YCrO3 in Pnma, (001) surface, ending in O over 2 O and Y, from the bulk band edges
functional: r2SCAN+U
electron affinity: 1.9 eV

wurtzite GaN in P63mc, Fe on Ga's site next to interstitial H
functional: r2SCAN
transition level above valence band (+1/0): 1.03 eV

As2O5 in P212121, Mn on As's site, site 4a at 0.12 0.03 0.28
functional: r2SCAN with HSE06 band edges
emission width at 300 K (electron capture at charge +1): 0.65 eV

C₁₄H₁₄N₂Na₂O₅ in Pc, No. 7
functional: r2SCAN+rVV10
exfoliation energy: 13.2 meV/Å²
exfoliation energy: 8 meV/atom
layer step in vacuum level: 0.56 eV
layer thickness between outermost nuclei: 14.59 Å
layer spacing in the crystal: 14.90 Å

6H-perovskite Ba₃LaIr₂O₉(021) surface, BaO-terminated, with La beneath
functional: r2SCAN
work function: 2.0 eV

CuAlGeS₄ in I4̄, No. 82, point defect V_Cu
functional: HSE06
transition level above valence band (0/-1): 0.24 eV
transition level below conduction band (0/-1): 2.73 eV

alpha-Al₂O₃ in R3̄c, No. 167, Hᵢ-Oᵢ pair
functional: r2SCAN
transition level above valence band (+2/+1): 0.03 eV
transition level above valence band (+1/-1): 2.70 eV

HgZnS₂ in P4̄m2, No. 115, point defect V_Hg, defect formation energy minimized over growth conditions
functional: r2SCAN with HSE06 band edges
remark: further charges may be stable
formation energy with Fermi level at valence band top (charge +2): 0.96 eV
formation energy with Fermi level at valence band top (charge 0): 1.84 eV
formation energy with Fermi level at valence band top (charge -2): 3.03 eV

double perovskite Ca₂NiWO₆(101̄) surface, O-terminated, with O beneath, from the bulk band edges
functional: HSE06
ionization potential: 7.5 eV

CaCo2O4 in Pnma, F on O's site, site 4c at 0.3 0.25 0.85
functional: HSE06
remark: further charges may be stable
transition level above valence band (+1/0): 1.36 eV
transition level below conduction band (+1/0): 2.20 eV

Hg₂GeO₄(111) surface in Fddd, No. 70, Hg-terminated, with O beneath, from the bulk band edges
functional: r2SCAN
electron affinity: 4.9 eV

4H-SiC, Sc_Si-Cᵢ pair
functional: HSE06
remark: shallow levels aren't counted
lowest stable charge: -2 e

La₂ScCrS₆(010) surface in P2₁/c, No. 14, S-terminated, with S and La beneath
functional: r2SCAN
outer atoms move out from slab middle (S): -0.22 Å

SrFe₂As₂(001) surface in I4/mmm, No. 139, terminated by a half layer of Sr, with As beneath
functional: r2SCAN
surface energy: 0.7 J/m2

MgSn₂F₆(001) surface in P2₁/c, No. 14, Sn-terminated, with F beneath
functional: r2SCAN
tensile surface stress averaged over directions: 0.3 N/m

Cu₂MgSiTeSe₃ in Cm, No. 8, point defect Li_Mg, defect formation energy minimized over growth conditions
functional: r2SCAN with HSE06 band edges
formation energy with Fermi level at valence band top (charge 0): 0.46 eV
formation energy with Fermi level at valence band top (charge -1): 0.54 eV